We ran r2SCAN+D3(BJ)-ATM on ordered Mg1.5Zn0.5Sn0.5Si0.5O4 [R3m] and found that its highest phonon frequency at q = 0 for the cell used in the calculation is 805.9 cm-1 and its formation energy referenced to the F-43m phases of Mg4SnSiO8 and Zn4SnSiO8 is -2.445 meV atom⁻¹.

We ran MACE-MPA-0+D3(BJ) (machine-learned potential) on ordered Hf0.25Zr0.5Ti0.25SO [C2] and found that its highest phonon frequency at q = 0 for the cell used in the calculation is 758.2 cm-1.

We ran GGA-PBEsol on SiGe2N4 [I-42d] and found that its highest phonon frequency at q = 0 for the cell used in the calculation is 891.9 cm-1 and its formation energy referenced to the I-43d phases of Si3N4 and Ge3N4 is -4.251 meV atom⁻¹.

When ordered Cd0.25Hg0.75I0.75Br1.25 [Pmm2] is calculated with MACE-MPA-0+D3(BJ) (machine-learned potential), the highest phonon frequency at q = 0 for the cell used in the calculation is 172.1 cm-1 and the formation energy referenced to the Pmm2 phases of CdHg3I8 and CdHg3Br8 is 6.187 meV atom⁻¹.

When TiPtSi [F-43m] is calculated with GGA-PBEsol, the highest phonon frequency at q = 0 for the cell used in the calculation is 368.3 cm-1.

We ran PET-MAD-S 1.6 (machine-learned potential) on ordered Cd0.5Zn0.5MoO4 [P2] and found that its highest phonon frequency at q = 0 for the cell used in the calculation is 859.4 cm-1.

We ran LDA on zinc-blende Si0.5Ge0.5 and found that its highest phonon frequency at q = 0 for the cell used in the calculation is 416.4 cm-1.

When Si4GeC3 [P-43m] is calculated with LDA, the highest phonon frequency at q = 0 for the cell used in the calculation is 673.7 cm-1 and the formation energy referenced to the F-43m phases of SiGe and SiC is 397.6 meV atom⁻¹.

We ran SevenNet-0 (machine-learned potential) on Si5Ge3 [P-43m] and found that its highest phonon frequency at q = 0 for the cell used in the calculation is 367.6 cm-1 and its mixing enthalpy (reference states: Ge and Si, both in space group Fd-3m) is -9.170 meV atom⁻¹.

We ran LDA on ordered InSb0.5P0.5 [P-4m2] and found that its highest phonon frequency at q = 0 for the cell used in the calculation is 294.8 cm-1 and its formation energy referenced to the F-43m phases of InP and InSb is 46.80 meV atom⁻¹.

We ran GGA-PBEsol on Mg3ZnO4 [Pm-3m] and found that its highest phonon frequency at q = 0 for the cell used in the calculation is 516.6 cm-1 and its formation energy referenced to the Fm-3m phases of MgO and ZnO is -6.066 meV atom⁻¹.

When Hf2PbSi3N8 [C2] is calculated with PET-MAD-S 1.6 (machine-learned potential), the highest phonon frequency at q = 0 for the cell used in the calculation is 941.2 cm-1.

When Ag6AsPO8 [P23] is calculated with SevenNet-l3i5 (machine-learned potential), the highest phonon frequency at q = 0 for the cell used in the calculation is 898.8 cm-1 and the formation energy referenced to the P-43n phases of Ag3PO4 and Ag3AsO4 is -0.269 meV atom⁻¹.

When cubic SrHfO3 [Pm-3m] is calculated with r²SCAN, the highest phonon frequency at q = 0 for the cell used in the calculation is 884.8 cm-1.

We ran PET-OMat-S (machine-learned potential) on AuPTeI [Pmc21] and found that its highest phonon frequency at q = 0 for the cell used in the calculation is 271.1 cm-1.

We ran GGA-PBEsol on rock-salt ScAs [Fm-3m] and found that its highest phonon frequency at q = 0 for the cell used in the calculation is 252.5 cm-1.

When ordered Sn0.625Ge0.125Si0.25 [I-42m] is calculated with GFN1-xTB (tight binding), the highest phonon frequency at q = 0 for the cell used in the calculation is 342.3 cm-1 and the formation energy referenced to the P-4m2 phases of Ge3Si and Sn3Si is -95.89 meV atom⁻¹.

We ran LDA on ordered Ba0.5Sr0.5TiO3 [Fm-3m] and found that its highest phonon frequency at q = 0 for the cell used in the calculation is 811.5 cm-1.

When TeSe [P2] is calculated with PBE+D3(BJ), the highest phonon frequency at q = 0 for the cell used in the calculation is 180.3 cm-1.

We ran GGA-PBE on a 2D slab of Bi3SbS6 and found that its highest phonon frequency at q = 0 for the cell used in the calculation is 300.7 cm-1 and its mixing energy relative to isostructural Sb2S3 and Bi2S3 sheets is 11.51 meV atom⁻¹.

We ran GFN1-xTB (tight binding) on ordered Si0.5Sn0.25Ge0.25 [P-4m2] and found that its highest phonon frequency at q = 0 for the cell used in the calculation is 352.5 cm-1 and its formation energy referenced to the F-43m phases of SiGe and SiSn is -130.0 meV atom⁻¹.

We ran WC on zinc-blende InAs [F-43m] (remark: doubtful) and found that its highest phonon frequency at q = 0 for the cell used in the calculation is 214.5 cm-1.

When BaSrZrSnO6 [Pmmm] is calculated with GGA-PBEsol, the highest phonon frequency at q = 0 for the cell used in the calculation is 778.9 cm-1.

When LaAlO3 [Imma] is calculated with MACE-MPA-0 (machine-learned potential), the highest phonon frequency at q = 0 for the cell used in the calculation is 715.9 cm-1.